DFT results

We ran r²SCAN on Sr₂Li₂CuAgO₄ (No. 5) and found that its orientationally averaged effective hole mass (harmonic average) is 1.266 m_e and its mixing energy relative to SrLiCuO₂ and SrLiAgO₂ in the P4̄m2 structure is -15.21 meV/atom.